low-density a-InGaZnO₄ (ρ = 5.24 g/cm³), O atom (bonded to 1 In, 1 Ga and 1 Zn; 2.91 Å from the defect) at interstitial H (charge -1; as H on metal; nearest metals Ga at 1.6 Å, Zn at 1.7 Å, In at 3.3 Å, Ga at 3.4 Å and In at 3.4 Å)
functional: LAK on r2SCAN geometries
remark: such values missed their lab check; a learned potential made the glass; usually not the lowest form at this charge
quadrupole coupling C_Q of ¹⁷O: 3.75 MHz